Calculated properties

PBEsol run on Si: silicon with 1 C, 1 O, 1 Si and 1 H added, structure 779ead finished: energy from the start = -3.47 eV
PBEsol run on HfO2: monoclinic HfO2 with 1 O and 4 H added, in charge state +2, structure 4fa5c3 finished: energy from the start = 0.50 eV